{"compound": "a CuInP2S6-type monolayer of CuInP2Se6", "system": "at +1% biaxial strain, relaxed from a polar start, dipole pointing up", "method": "LDA", "remark": "the same calculation in r2SCAN+rVV10 missed its lab check", "height of the mobile cation above the mid-plane of the layer [Å]": 1.299}